Calculated properties

| crystal | space group | method | remark | formation enthalpy [eV atom⁻¹] |
|---|---|---|---|---|
| AlB2GaIn2P6 | P1 | AM05 | doubtful: it includes the strain energy of another functional's geometry | -0.19 |